DFT results

At the LAK on r2SCAN geometries level, a Zn atom (bonded to 4 O; 2.53 Å from the defect) at interstitial H (charge +1; as a hydroxyl; nearest metals Zn at 2.5 Å, Zn at 2.5 Å, In at 2.6 Å, Zn at 2.7 Å and Ga at 3.1 Å) in amorphous InGaZnO4 (remark: such values missed their lab check; a learned potential made the glass; includes a lasting rearrangement of the glass; the sign means little, as η is near 1) shows a quadrupole coupling C_Q of ⁶⁷Zn of -28.6 MHz.